First-principles data

PBEsol predicts that AlHf2Si2(1 0 0) in No. 71 (slab thickness = 3.8 Å) (remark: doubtful: the cells may differ in a second way, such as a distortion that only some of them made, so their differences needn't come from the stated change) has an electronic DOS in a window of about ±0.2 eV centered on the Fermi energy of 0.717 states/eV per atom.

HSE06+D3(BJ) gives Sb substituting for S in 1T-TiS2 in P-3m1 (1 in 18) a substitutional energy of 2.65 eV.

PBEsol gives Zr substituting for Hf in HfMn2Ga5 in C2/m (1 in 4) (remark: doubtful: it relaxed to a cell whose proportions differ from the given one's by over 8%) an electronic DOS in a window of about ±0.4 eV centered on the Fermi energy of 0.417 states/eV per atom, a spin polarization P close to the Fermi level of -11.76 %, a M_tot per cell of 18.21 μ_B and a maximum local spin moment of 2.325 μ_B.

HSE06 gives Zn2HgMgSe4 in No. 121 an a-axis lattice constant of 5.843 Å, a unit cell dimension c of 11.89 Å, a crystal density of 5.495 g/cm^3, a mean NN distance of 2.515 Å and a mean bond length at the Se site for 4-fold coordination of 2.547 Å.

PBEsol+DMFT predicts that GaMn2Mo(1 1 0) in No. 225 (slab thickness = 8.2 Å) has a largest long-lived d-shell local moment in the paramagnetic state of 3.425 μ_B and a largest unscreened (instantaneous) d-shell local moment of 3.610 μ_B.

HSEsol gives a (101) film of TiAg (about 14 Å thick) a computed band-gap energy of 0.00 eV.

r²SCAN predicts that AgMoZr6(1 0 0) in No. 12 (slab thickness = 7.0 Å) has a specific surface energy of 1.66 J m-2.

PBEsol gives the (010) surface of AgInSeTe in Cc (4.4 Å film) a specific surface energy of 0.27 J m-2.

r²SCAN gives a neutral Pt vacancy (site 4 of 4) in Sr3YPt8 in Cm (36-atom cell) an average outward movement of the atoms coordinating the defect site of 0.013 Å and a maximum change in position of a host atom of 0.112 Å.

PBEsol gives Si-site vanadium in chalcopyrite CdSiSb2 (site fraction 1/8) (remark: doubtful: the moment doesn't fit the electron count, so bands are partly filled on this k-mesh) a M_tot per cell of 1.186 μ_B and a maximum local spin moment of 1.436 μ_B.

r2SCAN+rVV10 predicts that a neutral missing Mn atom in Co2MnMo in No. 123 (pure-element reservoirs, 32-atom supercell) (remark: doubtful: it includes the strain energy of another functional's geometry) has a formation energy E_f of 4.51 eV.

PBEsol predicts that Fe substituting for Al in Y3AlO in R-3m (1 in 7) (remark: doubtful) has a M_tot per cell of 1.534 μ_B.

LDA gives Ga2AgNaSe4 in No. 82 a volume of 24.7 Å³/atom.

PBEsol predicts that Bi3SbTe6(0 1 0) in No. 11 (slab thickness = 6.5 Å) has a specific surface energy of 0.39 J m-2.

HSE06 gives the (001) surface of Mg2GaAl2 in P2/m (13.8 Å film) a work function φ of 4.18 eV.

r2SCAN+SOC gives In5YLa4 in No. 123 (remark: doubtful: it includes the strain energy of another functional's geometry) an E_form of -0.65 eV atom⁻¹.